At the PET-OMat-S (machine-learned potential) level, cubic BiAuCa<sub>2</sub> (Fm-3m) ((001) plane strained biaxially by -2.25%, remaining dimensions unchanged) shows an energy relative to the unstrained structure of 9.280 meV per atom and a mean in-plane stress σ<sub>∥</sub> (positive = tensile) of -2.487 GPa. At the MACE-MPA-0 (machine-learned potential) level, epsilon-Bi<sub>2</sub>O<sub>3</sub> ((100) biaxial strain, ε = -1.5%) (remark: doubtful: it relaxed to a cell whose proportions differ from the given one's by over 8%) shows an energy relative to the unstrained structure of 1.618 meV per atom and a mean in-plane stress σ<sub>∥</sub> (positive = tensile) of -0.808 GPa. According to rigid-ion Morse (force field), rhombohedral ZnMgO<sub>2</sub> (R3m) ((0001) plane strained biaxially by +2%, remaining dimensions unchanged) has an energy relative to the unstrained structure of 8.831 meV per atom and a mean in-plane stress σ<sub>∥</sub> (positive = tensile) of 5.690 GPa. At the DFT-r2SCAN level, tetragonal Cd<sub>4</sub>SnSe<sub>5</sub> (I-4) ((001) biaxial strain, ε = +1%) shows an energy relative to the unstrained structure of 0.591 meV per atom and a mean in-plane stress σ<sub>∥</sub> (positive = tensile) of 0.304 GPa. At the PET-OMAD-S (machine-learned potential) level, trigonal Zn<sub>4</sub>SSe<sub>3</sub> (P3m1) ((0001) biaxial strain, ε = -1.5%) shows an energy relative to the unstrained structure of 4.072 meV per atom and a mean in-plane stress σ<sub>∥</sub> (positive = tensile) of -2.071 GPa. According to MACE-MPA-0 (machine-learned potential), orthorhombic Au<sub>5</sub>Nb (Cmmm) (uniaxial strain ε = -1.6% along [001]) (remark: doubtful: it relaxed to a cell whose proportions differ from the given one's by over 8%) has an energy relative to the unstrained structure of 0.827 meV per atom and a uniaxial tensile stress (negative in compression) of -0.890 GPa. At the DFT-PBEsol level, Ca4PCl5 (C2/m) (+1% uniaxial strain along [100]) shows an energy relative to the unstrained structure of 0.523 meV per atom and a uniaxial tensile stress (negative in compression) of 0.618 GPa. At the TM level, orthorhombic Al<sub>2</sub>B<sub>3</sub>N<sub>5</sub> (Imm2) ((001) biaxial strain, ε = +2%) shows an energy relative to the unstrained structure of 9.110 meV per atom and a mean in-plane stress σ<sub>∥</sub> (positive = tensile) of 9.707 GPa. At the rVV10 level, hexagonal YFI<sub>2</sub> (P6<sub>3</sub>/mmc) ((11-20) biaxial strain, ε = +1.5%) shows an energy relative to the unstrained structure of 2.092 meV per atom and a mean in-plane stress σ<sub>∥</sub> (positive = tensile) of 0.757 GPa. At the DFT-r2SCAN level, tetragonal Cu<sub>2</sub>SrO<sub>2</sub> (I4<sub>1</sub>/amd) (uniaxial strain ε = -2% along [001]) shows an energy relative to the unstrained structure of 2.755 meV per atom and a uniaxial tensile stress (negative in compression) of -2.924 GPa. At the DFT-PBEsol level, tetragonal RbFr<sub>2</sub>H<sub>3</sub> (I4/mmm) ((100) biaxial strain, ε = -3%) shows an energy relative to the unstrained structure of 4.078 meV per atom and a mean in-plane stress σ<sub>∥</sub> (positive = tensile) of -0.762 GPa. At the DFT-PBEsol level, rhombohedral Pb<sub>2</sub>SeTe (R-3m) ((0001) plane strained biaxially by +3%, remaining dimensions unchanged) shows an energy relative to the unstrained structure of 17.62 meV per atom and a mean in-plane stress σ<sub>∥</sub> (positive = tensile) of 2.863 GPa. According to DFT-r2SCAN, monoclinic Sn<sub>3</sub>Pb<sub>7</sub> (C2/m) ((001) biaxial strain, ε = -2%) (remark: doubtful) has an energy relative to the unstrained structure of 4.264 meV per atom. At the DFT-r2SCAN level, SrZrO3 (Pnma) (+2% biaxial strain in the (001) plane) shows an energy relative to the unstrained structure of 9.525 meV per atom and a mean in-plane stress σ<sub>∥</sub> (positive = tensile) of 5.375 GPa. At the DFT-r2SCAN level, orthorhombic PtK<sub>2</sub>S<sub>2</sub> (Immm) ((010) biaxial strain, ε = +2%) shows an energy relative to the unstrained structure of 5.882 meV per atom and a mean in-plane stress σ<sub>∥</sub> (positive = tensile) of 1.914 GPa. According to WC, half-Heusler ZnLiAs (uniaxial strain ε = +2% along [110]) has an energy relative to the unstrained structure of 2.046 meV per atom and a uniaxial tensile stress (negative in compression) of 2.041 GPa. According to DFT-PBEsol, monoclinic Nb<sub>2</sub>PbO<sub>6</sub> (C2/m) ((001) biaxial strain, ε = -3%) has an energy relative to the unstrained structure of 15.82 meV per atom and a mean in-plane stress σ<sub>∥</sub> (positive = tensile) of -5.703 GPa. According to GFN1-xTB (tight binding), 3R-MoS<sub>2</sub> (R3m) (under uniaxial strain of +2% in the [1-100] direction, other dimensions fixed) (remark: doubtful: it relaxed to a cell whose proportions differ from the given one's by over 8%) has an energy relative to the unstrained structure of 3.195 meV per atom and a uniaxial tensile stress (negative in compression) of 2.810 GPa. At the BLYP level, orthorhombic HfSiC<sub>2</sub> (Pmc2<sub>1</sub>) ((001) biaxial strain, ε = -1.2%) shows an energy relative to the unstrained structure of 3.000 meV per atom and a mean in-plane stress σ<sub>∥</sub> (positive = tensile) of -3.021 GPa. At the DFT-PBEsol level, 15R-ZnS (R3m) (+3.6% uniaxial strain along [11-20]) shows an energy relative to the unstrained structure of 6.929 meV per atom and a uniaxial tensile stress (negative in compression) of 3.188 GPa. According to r²SCAN+rVV10, rhombohedral KBrCl<sub>2</sub> (R-3m) (+1.5% shear deformation between [1-100] and [0001]) has an energy relative to the unstrained structure of -0.033 meV per atom and a τ of -0.018 GPa. At the DFT-PBEsol level, Ga2Se2Te (I41md) (-1% uniaxial strain along [001]) shows an energy relative to the unstrained structure of 0.326 meV per atom and a uniaxial tensile stress (negative in compression) of -0.371 GPa. According to GFN1-xTB (tight binding), orthorhombic AlGa<sub>3</sub>P<sub>2</sub>As<sub>2</sub> (Fmm2) (+3.6% shear deformation between [010] and [001]) has an energy relative to the unstrained structure of 3.772 meV per atom and a τ of 1.518 GPa. According to DFT-r2SCAN, trigonal Zn<sub>2</sub>SrF<sub>6</sub> (P-31m) (uniaxial strain ε = -1% along [1-100]) has an energy relative to the unstrained structure of 0.263 meV per atom and a uniaxial tensile stress (negative in compression) of -0.593 GPa.